First-principles data

* D019 MoIr$_{3}$, (0001) in-plane biaxial strain of +1.5%: HSE06 hybrid DFT D(E) averaged from about 0.2 eV below to about 0.2 eV above E$_{F}$ 0.429 states/eV per atom, strain-induced change in total energy 15.43 meV per atom, mean in-plane stress (negative in compression) 10.99 GPa
* Li$_{3}$TaS$_{3}$Te [R3m, rhombohedral]: DFT (PBEsol) compression modulus 11 GPa